Relaxed structures from a DFT study of SiHCl3 adsorbed on Si-terminated Mo3Si(110) precovered with 8.9 C per nm²

They can include metastable forms and reference structures, such as a clean host or a free molecule. Learned potentials proposed many of the starting structures, and made any amorphous part.

A slab (C12Cl3HMo48Si25), relaxed in rev-vdW-DF2 with the first 32 atoms held:
89
Lattice="11.9807 0 0 -3.9936 11.2955 0 0 0 25" pbc="T T F"
Si 5.99 0 6
Si 9.984 1.412 6
Si 1.997 2.824 6
Si 5.99 4.236 6
Si -1.997 5.648 6
Si 1.997 7.06 6
Si 5.99 8.472 6
Si -1.997 9.884 6
Mo 0.499 0.706 6.865
Mo 3.494 0.706 6.865
Mo -0.499 3.53 6.865
Mo 8.486 3.53 6.865
Mo 4.493 6.354 6.865
Mo 7.488 6.354 6.865
Mo 0.499 9.178 6.865
Mo 3.494 9.178 6.865
Mo 7.987 0.706 7.729
Mo 5.99 2.118 7.729
Mo 3.994 3.53 7.729
Mo 1.997 4.942 7.729
Mo 0 6.354 7.729
Mo -1.997 7.766 7.729
Mo 7.987 9.178 7.729
Mo 5.99 10.589 7.729
Mo 1.498 2.118 8.594
Mo 10.483 2.118 8.594
Mo 6.489 4.942 8.594
Mo 9.485 4.942 8.594
Mo 2.496 7.766 8.594
Mo 5.491 7.766 8.594
Mo -1.498 10.589 8.594
Mo 1.498 10.589 8.594
Si 0.003 4.263 9.406
Si 4.001 5.643 9.415
Si -0.058 8.395 9.45
Si 3.987 9.92 9.412
Si 7.966 11.294 9.403
Si 4.005 1.419 9.493
Si 7.933 2.794 9.451
Si 7.994 7.103 9.479
Mo 9.389 0.674 10.37
Mo 6.522 0.768 10.436
Mo 2.547 3.567 10.362
Mo 1.447 6.261 10.374
Mo -2.555 9.21 10.354
Mo 6.439 9.289 10.365
Mo 5.459 3.533 10.486
Mo -1.48 6.417 10.537
Mo 10.031 3.467 11.004
Mo 8.03 4.887 11.009
Mo 2.036 9.069 10.983
Mo 0.037 10.472 11.043
Mo 0.027 2.06 11.068
Mo 4.043 7.735 11.08
Mo 1.967 0.601 11.204
Mo 6.049 6.391 11.21
Mo 4.54 1.783 12.098
Mo 0.366 4.647 12.066
Mo 4.157 10.469 12.122
C 10.166 1.561 12.199
Mo 3.426 5.15 12.155
C 2.214 7.167 12.188
Mo 8.495 7.837 12.199
Mo 7.274 10.832 12.18
Mo 8.075 2.203 12.402
C 5.41 4.594 12.385
Mo 0.05 7.775 12.41
C -2.826 10.056 12.472
C 6.483 0.978 12.638
Si 2.045 2.855 12.841
C -1.787 6.941 12.774
Si 5.865 8.6 12.886
Si 1.748 10.598 13.005
C 8.372 4.235 13.06
Si 10.033 5.114 13.05
C 2.806 1.247 13.228
C 6.814 7.07 13.231
C 0.143 9.734 13.226
Si 6.801 5.226 13.455
Si -1.398 10.73 13.468
C 1.952 4.575 13.552
C 5.764 10.3 13.603
Si 9.495 0.785 13.928
Si 1.508 6.332 13.86
H -0.958 8.119 15.574
Cl 8.303 9.019 16.047
Cl 9.374 5.868 16.374
Si -2.064 7.846 16.512
Cl -1.474 8.235 18.43

A slab (C12Cl3HMo48Si25), relaxed in rev-vdW-DF2 with the first 32 atoms held:
89
Lattice="11.9807 0 0 -3.9936 11.2955 0 0 0 25" pbc="T T F"
Si 5.99 0 6
Si 9.984 1.412 6
Si 1.997 2.824 6
Si 5.99 4.236 6
Si -1.997 5.648 6
Si 1.997 7.06 6
Si 5.99 8.472 6
Si -1.997 9.884 6
Mo 0.499 0.706 6.865
Mo 3.494 0.706 6.865
Mo -0.499 3.53 6.865
Mo 8.486 3.53 6.865
Mo 4.493 6.354 6.865
Mo 7.488 6.354 6.865
Mo 0.499 9.178 6.865
Mo 3.494 9.178 6.865
Mo 7.987 0.706 7.729
Mo 5.99 2.118 7.729
Mo 3.994 3.53 7.729
Mo 1.997 4.942 7.729
Mo 0 6.354 7.729
Mo -1.997 7.766 7.729
Mo 7.987 9.178 7.729
Mo 5.99 10.589 7.729
Mo 1.498 2.118 8.594
Mo 10.483 2.118 8.594
Mo 6.489 4.942 8.594
Mo 9.485 4.942 8.594
Mo 2.496 7.766 8.594
Mo 5.491 7.766 8.594
Mo -1.498 10.589 8.594
Mo 1.498 10.589 8.594
Si 0.003 4.263 9.405
Si 4.001 5.644 9.414
Si 3.987 9.92 9.411
Si 7.966 11.294 9.403
Si 4.006 1.419 9.492
Si 7.933 2.795 9.452
Si 7.995 7.103 9.48
Si -0.059 8.394 9.45
Mo 9.388 0.675 10.369
Mo 6.521 0.769 10.434
Mo 2.548 3.568 10.358
Mo 1.446 6.261 10.374
Mo -2.555 9.211 10.356
Mo 6.44 9.289 10.366
Mo 5.459 3.535 10.486
Mo -1.48 6.417 10.54
Mo 10.031 3.465 11.004
Mo 8.033 4.888 11.013
Mo 2.035 9.068 10.983
Mo 0.037 10.471 11.041
Mo 0.026 2.059 11.068
Mo 4.043 7.735 11.079
Mo 1.965 0.601 11.202
Mo 6.051 6.392 11.212
Mo 4.54 1.784 12.098
Mo 0.367 4.646 12.063
Mo 4.155 10.468 12.116
C 10.164 1.559 12.202
Mo 3.426 5.153 12.154
C 2.214 7.167 12.188
Mo 8.499 7.836 12.2
Mo 7.272 10.831 12.181
Mo 8.073 2.204 12.402
C 5.409 4.596 12.386
Mo 0.051 7.776 12.42
C -2.831 10.05 12.485
C 6.48 0.981 12.638
Si 2.058 2.858 12.826
C -1.784 6.939 12.777
Si 5.863 8.597 12.886
Si 1.747 10.599 13.003
C 8.369 4.235 13.067
Si 10.034 5.111 13.051
C 2.804 1.245 13.228
C 6.82 7.072 13.239
C 0.146 9.735 13.231
C 1.951 4.573 13.547
Si 6.799 5.227 13.455
Si -1.393 10.727 13.46
C 5.756 10.297 13.598
Si 9.476 0.778 13.924
Si 1.508 6.33 13.862
H 0.136 2.171 14.768
Si 0.446 1.823 16.174
Cl -3.392 11.077 16.336
Cl 2.207 2.68 16.75
Cl 10.916 2.488 17.379

A slab (C12Cl3HMo48Si25), relaxed in rev-vdW-DF2 with the first 32 atoms held:
89
Lattice="11.9807 0 0 -3.9936 11.2955 0 0 0 25" pbc="T T F"
Si 5.99 0 6
Si 9.984 1.412 6
Si 1.997 2.824 6
Si 5.99 4.236 6
Si -1.997 5.648 6
Si 1.997 7.06 6
Si 5.99 8.472 6
Si -1.997 9.884 6
Mo 0.499 0.706 6.865
Mo 3.494 0.706 6.865
Mo -0.499 3.53 6.865
Mo 8.486 3.53 6.865
Mo 4.493 6.354 6.865
Mo 7.488 6.354 6.865
Mo 0.499 9.178 6.865
Mo 3.494 9.178 6.865
Mo 7.987 0.706 7.729
Mo 5.99 2.118 7.729
Mo 3.994 3.53 7.729
Mo 1.997 4.942 7.729
Mo 0 6.354 7.729
Mo -1.997 7.766 7.729
Mo 7.987 9.178 7.729
Mo 5.99 10.589 7.729
Mo 1.498 2.118 8.594
Mo 10.483 2.118 8.594
Mo 6.489 4.942 8.594
Mo 9.485 4.942 8.594
Mo 2.496 7.766 8.594
Mo 5.491 7.766 8.594
Mo -1.498 10.589 8.594
Mo 1.498 10.589 8.594
Si 11.961 -0.001 9.403
Si 0.005 4.263 9.405
Si 4.003 5.644 9.415
Si 3.987 9.921 9.413
Si 4.004 1.42 9.494
Si 7.933 2.796 9.451
Si 7.996 7.102 9.478
Si -0.058 8.394 9.45
Mo 9.388 0.677 10.369
Mo 6.519 0.771 10.428
Mo 2.549 3.567 10.361
Mo 1.448 6.26 10.376
Mo -2.555 9.209 10.351
Mo 6.439 9.293 10.364
Mo 5.458 3.534 10.493
Mo -1.478 6.416 10.539
Mo 10.033 3.468 11.002
Mo 8.03 4.887 11.012
Mo 2.033 9.069 10.984
Mo 0.038 10.472 11.042
Mo 0.027 2.058 11.067
Mo 4.042 7.738 11.08
Mo 1.965 0.596 11.212
Mo 6.054 6.402 11.207
Mo 4.544 1.773 12.107
Mo 0.369 4.644 12.069
Mo 4.149 10.477 12.123
C 10.164 1.563 12.2
Mo 3.428 5.152 12.153
C 2.214 7.165 12.189
Mo 8.496 7.84 12.197
Mo 7.268 10.835 12.182
Mo 8.073 2.207 12.398
C 5.42 4.615 12.378
Mo 0.051 7.772 12.418
C -2.833 10.05 12.477
C 6.5 0.957 12.618
Si 2.043 2.85 12.835
C -1.788 6.941 12.774
Si 5.86 8.607 12.887
Si 10.033 5.113 13.047
Si 1.743 10.593 13.012
C 8.367 4.239 13.07
C 2.793 1.235 13.223
C 6.818 7.085 13.242
C 0.142 9.728 13.224
Si 6.806 5.243 13.451
Si -1.403 10.717 13.476
C 1.959 4.572 13.55
C 5.755 10.307 13.602
Si 9.488 0.792 13.93
Si 1.512 6.33 13.864
H 5.001 2.682 14.449
Si 5.034 2.42 15.911
Cl 5.518 0.452 16.235
Cl 3.212 2.82 16.733
Cl 6.466 3.614 16.761

A slab (C12Cl3HMo48Si25), relaxed in rev-vdW-DF2 with the first 32 atoms held:
89
Lattice="11.9807 0 0 -3.9936 11.2955 0 0 0 25" pbc="T T F"
Si 5.99 0 6
Si 9.984 1.412 6
Si 1.997 2.824 6
Si 5.99 4.236 6
Si -1.997 5.648 6
Si 1.997 7.06 6
Si 5.99 8.472 6
Si -1.997 9.884 6
Mo 0.499 0.706 6.865
Mo 3.494 0.706 6.865
Mo -0.499 3.53 6.865
Mo 8.486 3.53 6.865
Mo 4.493 6.354 6.865
Mo 7.488 6.354 6.865
Mo 0.499 9.178 6.865
Mo 3.494 9.178 6.865
Mo 7.987 0.706 7.729
Mo 5.99 2.118 7.729
Mo 3.994 3.53 7.729
Mo 1.997 4.942 7.729
Mo 0 6.354 7.729
Mo -1.997 7.766 7.729
Mo 7.987 9.178 7.729
Mo 5.99 10.589 7.729
Mo 1.498 2.118 8.594
Mo 10.483 2.118 8.594
Mo 6.489 4.942 8.594
Mo 9.485 4.942 8.594
Mo 2.496 7.766 8.594
Mo 5.491 7.766 8.594
Mo -1.498 10.589 8.594
Mo 1.498 10.589 8.594
Si 0.004 4.263 9.403
Si 3.999 5.643 9.416
Si 3.987 9.92 9.412
Si 7.968 11.294 9.403
Si 4.006 1.421 9.494
Si 7.932 2.795 9.452
Si 7.995 7.103 9.48
Si -0.059 8.395 9.452
Mo 9.39 0.674 10.368
Mo 6.522 0.77 10.436
Mo 2.544 3.567 10.363
Mo 1.444 6.263 10.373
Mo -2.554 9.211 10.356
Mo 6.441 9.289 10.362
Mo 5.459 3.536 10.486
Mo -1.482 6.416 10.537
Mo 10.034 3.463 10.999
Mo 8.034 4.886 11.013
Mo 2.035 9.069 10.984
Mo 0.039 10.475 11.041
Mo 0.029 2.058 11.067
Mo 4.04 7.733 11.08
Mo 1.969 0.601 11.209
Mo 6.047 6.386 11.207
Mo 4.542 1.791 12.1
Mo 0.362 4.646 12.059
Mo 4.16 10.469 12.117
C 10.165 1.56 12.199
Mo 3.42 5.149 12.156
C 2.212 7.165 12.191
Mo 8.497 7.83 12.195
Mo 7.277 10.832 12.179
Mo 8.076 2.205 12.406
C 5.397 4.589 12.397
Mo 0.05 7.778 12.417
C -2.824 10.058 12.481
C 6.483 0.984 12.639
Si 2.042 2.854 12.843
C -1.783 6.939 12.775
Si 5.876 8.601 12.869
Si 10.026 5.11 13.045
Si 1.756 10.601 13.007
C 8.362 4.236 13.073
C 2.809 1.248 13.229
C 6.816 7.069 13.238
C 0.152 9.738 13.223
Si 6.795 5.227 13.448
Si -1.391 10.729 13.472
C 1.942 4.572 13.551
C 5.761 10.297 13.593
Si 9.495 0.782 13.927
Si 1.489 6.325 13.86
H 4.076 7.804 14.787
Si 4.371 7.471 16.201
Cl 4.618 5.442 16.366
Cl 6.077 8.411 16.81
Cl 2.803 8.069 17.367

A slab (C12Cl3HMo48Si25), relaxed in rev-vdW-DF2 with the first 32 atoms held:
89
Lattice="11.9807 0 0 -3.9936 11.2955 0 0 0 25" pbc="T T F"
Si 5.99 0 6
Si 9.984 1.412 6
Si 1.997 2.824 6
Si 5.99 4.236 6
Si -1.997 5.648 6
Si 1.997 7.06 6
Si 5.99 8.472 6
Si -1.997 9.884 6
Mo 0.499 0.706 6.865
Mo 3.494 0.706 6.865
Mo -0.499 3.53 6.865
Mo 8.486 3.53 6.865
Mo 4.493 6.354 6.865
Mo 7.488 6.354 6.865
Mo 0.499 9.178 6.865
Mo 3.494 9.178 6.865
Mo 7.987 0.706 7.729
Mo 5.99 2.118 7.729
Mo 3.994 3.53 7.729
Mo 1.997 4.942 7.729
Mo 0 6.354 7.729
Mo -1.997 7.766 7.729
Mo 7.987 9.178 7.729
Mo 5.99 10.589 7.729
Mo 1.498 2.118 8.594
Mo 10.483 2.118 8.594
Mo 6.489 4.942 8.594
Mo 9.485 4.942 8.594
Mo 2.496 7.766 8.594
Mo 5.491 7.766 8.594
Mo -1.498 10.589 8.594
Mo 1.498 10.589 8.594
Si 11.962 -0.001 9.402
Si 0.004 4.264 9.404
Si 4 5.643 9.416
Si 3.987 9.919 9.411
Si 4.006 1.421 9.493
Si 7.932 2.795 9.452
Si 7.995 7.102 9.48
Si -0.059 8.394 9.451
Mo 9.389 0.676 10.367
Mo 6.521 0.771 10.437
Mo 2.545 3.567 10.363
Mo 1.445 6.263 10.375
Mo -2.554 9.211 10.355
Mo 6.442 9.29 10.361
Mo 5.459 3.536 10.488
Mo -1.481 6.416 10.538
Mo 10.034 3.464 11
Mo 8.034 4.885 11.015
Mo 2.036 9.069 10.985
Mo 0.037 10.474 11.038
Mo 0.029 2.058 11.068
Mo 4.043 7.733 11.08
Mo 1.968 0.601 11.208
Mo 6.05 6.388 11.212
Mo 4.544 1.786 12.101
Mo 0.364 4.645 12.062
Mo 4.159 10.474 12.11
C 10.165 1.56 12.199
Mo 3.421 5.151 12.156
C 2.213 7.166 12.191
Mo 8.5 7.832 12.195
Mo 7.277 10.832 12.178
Mo 8.075 2.205 12.406
C 5.402 4.595 12.391
Mo 0.051 7.778 12.42
C -2.824 10.057 12.482
C 6.489 0.976 12.646
Si 2.044 2.855 12.843
C -1.781 6.938 12.775
Si 5.875 8.602 12.868
Si 10.027 5.109 13.047
Si 1.749 10.601 12.999
C 8.363 4.237 13.072
C 2.81 1.248 13.228
C 6.819 7.073 13.235
C 0.15 9.738 13.225
Si 6.794 5.229 13.459
Si -1.391 10.73 13.471
C 1.949 4.573 13.556
C 5.757 10.298 13.591
Si 9.493 0.782 13.927
Si 1.489 6.324 13.857
H 4.041 7.727 14.795
Si 4 8.22 16.191
Cl 2.891 9.948 16.258
Cl 5.89 8.589 16.866
Cl 3.12 6.81 17.381
